Simulation summary

formula, symmetry, case, functional, remark, m_e* [mₑ]
orthorhombic Si2CN4, Aea2, "ε_[010] = +0.5%, uniaxial", r²SCAN+rVV10, -, 1.09
orthorhombic CI3F, Pnma, under 1.5 GPa, LDA, doubtful, 1.57